formula	symmetry	case	experiment	functional	remark	result
CuYLa2O5	C2/m, #12	-	-	r2SCAN	-	calculated direct band gap 2.91 eV
calcite-type AlBO3	R-3c, #167	-	-	HSE06	-	calculated direct band gap 8.09 eV; crystal density 3.61 g cm⁻³; energy above the convex hull of competing phases 26 meV per atom
Zn2SeS	Pna21, #33	-	-	HSE06	-	calculated direct band gap 2.83 eV; crystal density 4.66 g cm⁻³; energy above the convex hull of competing phases 8 meV per atom
Cs2Au2Sn	I41/amd	-	-	HSE06	-	calculated direct band gap 0.94 eV; calculated E_g (with SOC) 0.82 eV
RuCuNd2O6	P21/c, #14	-	-	HSE06	4f levels left out	calculated direct band gap 1.58 eV
Rh2Si3S3	R-3, #148	-	-	r2SCAN	-	calculated direct band gap 1.27 eV
Mg3MnO4	R-3m	-	-	HSE06	-	calculated direct band gap 4.28 eV
Au2RaS2	I41/amd, #141	-	-	HSE06	-	calculated direct band gap 2.73 eV
Co3Fe8O16H2	Cm, #8	-	-	r2SCAN+U	-	calculated direct band gap 1.64 eV
TaRuK2O6	Cmmm, #65	-	-	HSE06	-	calculated direct band gap 2.32 eV
As2Se2S	C2/m, #12	-	-	r2SCAN+rVV10	-	calculated direct band gap 0.94 eV
SiTe4	P-4, #81	-	-	HSE06	-	calculated direct band gap 1.03 eV
FeNaS2	I-42d, #122	-	-	HSE06	-	calculated direct band gap 2.77 eV
Ge2SiO6	Pbcn, #60	-	-	HSE06	-	calculated direct band gap 5.02 eV; crystal density 5.80 g cm⁻³; energy above the convex hull of competing phases 117 meV per atom
CuHfSnO5	P21	-	-	r2SCAN+rVV10	-	calculated direct band gap 1.03 eV
TiLiSCl3	P2/m, #10	-	-	HSE06	-	calculated direct band gap 2.34 eV
MnF2	Fd-3m, #227	-	MnF2 (rutile, P42/mnm): band gap = 9.0 eV, density = 3.97 g/cm³ (X-ray density from lattice constants, X-ray diffraction)	HSE06	-	calculated direct band gap 5.29 eV; crystal density 1.60 g cm⁻³
CuSc2O6Te	P21/c, #14	-	-	r2SCAN+rVV10	-	calculated direct band gap 1.74 eV
Sc4ZrO2N4	C2/m	-	-	HSE06	-	calculated direct band gap 2.29 eV
InMgO2	I4/mmm, #139	-	-	r2SCAN	-	calculated direct band gap 0.76 eV
SnGeTe2	Pm, #6	-	-	HSE06	-	calculated direct band gap 0.25 eV
NaCa2YFe2Nb2O12	Cc	-	-	r2SCANh	-	calculated direct band gap 2.76 eV; crystal density 4.87 g cm⁻³; energy above the convex hull of competing phases 51 meV per atom
CoBi2O5	P1, #1	spin-paired calculation	-	r2SCAN+U+rVV10	-	calculated direct band gap 1.08 eV
Ti2Dy2O7	C2/m, #12	-	-	B3LYP	4f levels left out	calculated direct band gap 5.95 eV
AcRbTe2	Fm-3m, #225	-	-	HSE06	-	calculated direct band gap 1.51 eV
TaLaNaRbO5	P4/nmm, #129	-	-	r2SCANh	-	calculated direct band gap 5.06 eV; calculated E_g (with SOC) 4.99 eV; crystal density 5.98 g cm⁻³; energy above the convex hull of competing phases -44 meV per atom
SnK2O3	Pnma, #62	-	density = 3.83 g/cm³ (X-ray density, X-ray diffraction)	HSE06	-	calculated direct band gap 3.96 eV; crystal density 3.84 g cm⁻³; energy above the convex hull of competing phases -21 meV per atom
Cs4CNI3	R3m, #160	-	-	HSE06	-	calculated direct band gap 5.06 eV
Mn3ZnTe4	I-42m, #121	-	-	HSE06	-	calculated direct band gap 2.79 eV; calculated E_g (with SOC) 2.55 eV
BeCd2Te3	Cmc21, #36	-	-	HSE06	-	calculated direct band gap 2.26 eV; crystal density 5.64 g cm⁻³; energy above the convex hull of competing phases 22 meV per atom
MnSr3AsF5	P63mc, #186	-	-	HSE06	-	calculated direct band gap 2.37 eV; crystal density 4.35 g cm⁻³; energy above the convex hull of competing phases 80 meV per atom
Ag2SiO3	P212121, #19	-	-	HSE06	-	calculated direct band gap 2.02 eV